{"formula": "Tl₂Zr₆H", "sg": "Fm3̄m", "xc": "r2SCAN", "density of states at the Fermi level [per eV per atom]": 0.49}
{"formula": "Bi", "sg": "C2/m", "xc": "r2SCAN+rVV10", "density of states at the Fermi level [per eV per atom]": 0.51}
{"formula": "Pd₃TaTi₂", "sg": "Cmmm", "xc": "r2SCAN", "density of states at the Fermi level [per eV per atom]": 0.78}
{"formula": "Zn₂₃Gd₆", "sg": "Fm3̄m", "xc": "r2SCAN", "density of states at the Fermi level [per eV per atom]": 0.37}
{"formula": "In₂Ti₅Mg", "sg": "Amm2", "xc": "r2SCAN", "density of states at the Fermi level [per eV per atom]": 0.47}
{"formula": "Ni2GaGe2", "sg": "Pmmn", "xc": "r2SCAN", "density of states at the Fermi level [per eV per atom]": 0.29}
{"formula": "AuPtMg₂La", "sg": "I4mm", "xc": "r2SCAN", "density of states at the Fermi level [per eV per atom]": 0.57}
{"formula": "RhY₆Se₅", "sg": "C2/m", "xc": "r2SCAN", "density of states at the Fermi level [per eV per atom]": 0.57}
{"formula": "BaAuIn5", "sg": "P4/mmm", "xc": "r2SCAN", "density of states at the Fermi level [per eV per atom]": 0.42}
{"formula": "AgMgBa", "sg": "Pnma", "xc": "r2SCAN", "density of states at the Fermi level [per eV per atom]": 0.76}
{"formula": "Pt5CuZn6", "sg": "Cmmm", "xc": "r2SCAN", "density of states at the Fermi level [per eV per atom]": 0.23}
{"formula": "SrPt4Tl", "sg": "F-43m", "xc": "r2SCAN", "density of states at the Fermi level [per eV per atom]": 0.29}
{"formula": "BiAu₂Ag₂", "sg": "C2/m", "xc": "r2SCAN", "density of states at the Fermi level [per eV per atom]": 0.25}
{"formula": "SrSb₂", "sg": "P2₁/m", "xc": "r2SCAN+rVV10", "density of states at the Fermi level [per eV per atom]": 0.031}
{"formula": "InPt₄Er", "sg": "F4̄3m", "xc": "r2SCAN", "density of states at the Fermi level [per eV per atom]": 0.59}
{"formula": "Cr₃Se₃S", "sg": "Cm", "xc": "r2SCAN", "density of states at the Fermi level [per eV per atom]": 0.26}